We ran PBEsol on MnCo2Fe3 (P-3m1) and found that its density is 8.622 g/cm³, its mean distance to the nearest neighbour is 2.418 Å, its lattice constant a is 3.954 Å, its lattice constant c is 4.842 Å, its mean distance from Co to its 8 nearest neighbours is 2.422 Å and its mean distance from Mn to its 8 nearest neighbours is 2.420 Å. When Ca incorporated on the La sublattice (CaLa) in AuRh3La2Sb4 (C222) (1 in 6) is calculated with r2SCAN, the substitution energy is 1.17 eV.